First-principles data

Task: estimate the TASK result for a V_O–F pair near the monoclinic HfO2(001)/amorphous SiO2 heterointerface (0.7 Å into the monoclinic HfO2 from interface 1) (remark: one site in one model; a metastable level in HSE06; its rebonding leaves an atom further out short of a bond; the same calculation in HSE06 missed its lab check).
Answer: CTL (+1/0) relative to the m-HfO2 VBM 4.56 eV and CTL (0/-1) relative to the m-HfO2 VBM 4.54 eV